We ran LDA+U on Fe substituting for Co in H2CoO2 (C2/m) (1 in 10) and found that its net spin moment of the cell is 1.003 μB and its largest spin moment on one atom is 3.784 μB.